Calculated properties

compound & space group & system & theory & electron affinity [eV] \\
\hline
Fr$_{2}$HCl & R$\bar{3}$m, no. 166 & (10$\bar{1}$0)-oriented surface, 8.2 Å film & hybrid DFT (HSE06) & 1.08 \\
Hf$_{2}$N$_{2}$O & P2$_{1}$/m, no. 11 & (010)-oriented surface, 6.8 Å film & DFT (PBEsol) & 2.65 \\
GaAl$_{2}$AsSb$_{2}$ & Cm, no. 8 & (010)-oriented surface, 8.5 Å film & WC & 4.12 \\
GaAl$_{4}$N$_{5}$ & I$\bar{4}$, no. 82 & (100)-oriented surface, 7.0 Å film & TASK & 4.16 \\